First-principles data

a-InGaZnO<sub>4</sub> (low density, 5.53 g/cc), Ga atom (with a share of the trapped electrons; neighbours O at 1.86, 1.87 and 1.94 Å; nearest metal In at 2.76 Å; 1.69 Å from the defect) at an O vacancy (charge 0; the missing O was bonded to 2 In and 2 Ga; nearest metals Ga at 1.7 Å, In at 1.8 Å, In at 2.4 Å, Ga at 2.5 Å and In at 3.3 Å); LAK on r2SCAN geometries (remark: such values missed their lab check; a learned potential made the glass); quadrupole coupling C_Q of ⁷¹Ga: -14.7 MHz; field-gradient asymmetry η: 0.82